First-principles data

## Ge2Si5 (P1), neutral Si vacancy (site 4 of 10), 28-atom cell, Ge-rich
LDA results
remark: doubtful: it includes the strain energy of another functional's geometry
defect formation energy: 3.04 eV

## Ta₂ReRu(110) surface (Fm-3m), d_slab = 6.8 Å
PBEsol results
work function: 4.80 eV

## α-Li₂O(111) surface, d_slab = 21.4 Å
PET-MAD-S 1.6+D3(BJ) (machine-learned potential) results
surface energy: 1.01 J/m2

## CoNi₃Si₈ (Pmmm), point defect Bᵢ⁰, supercell of 24 atoms
LDA results
density of states within about 0.4 eV of the Fermi level: 0.272 states/eV per atom

## InGaAl₃As₅(11-20) surface (R3m), d_slab = 4.1 Å
PBE results
calculated band gap: 1.81 eV

## IrCoGe2 (P21), (001) surface, 14.4 Å film
PBE results
work function: 4.60 eV

## NbMo3S8 (Pmm2), neutral S vacancy (site 4 of 4), 24-atom cell, from the pure elements
PET-OMat-S (machine-learned potential) results
remark: doubtful: it includes the strain energy of another functional's geometry
defect formation energy: 2.81 eV

## MgCdZn₃Se₅ (Imm2), point defect V_Se⁰ (site 5 of 5), supercell of 30 atoms
r2SCAN results
calculated widest gap near the Fermi level: 1.812 eV
calculated gap between filled and empty levels: 1.812 eV

## PdAu (R-3m), point defect V_Pd⁰, in the gold-rich limit, using a cell of 32 atoms
PBE results
remark: doubtful: it includes the strain energy of another functional's geometry
defect formation energy: 0.94 eV

## Cs₃RbCl₄ (Cmmm), point defect Rb_Cs⁰ (site 2 of 2), supercell of 32 atoms
HSE03 results
calculated widest gap near the Fermi level: 5.975 eV
calculated gap between filled and empty levels: 5.975 eV

## Pb₃SnGe₂P₆ (P31m)
r2SCAN results
calculated band gap: 0.62 eV

## MgLuLi₂(110) surface (Fm-3m), d_slab = 10.0 Å
PBE results
mean distance to the nearest neighbour: 2.988 Å
distance between the film's outermost nuclei: 8.673 Å
shortest distance between two atoms: 2.863 Å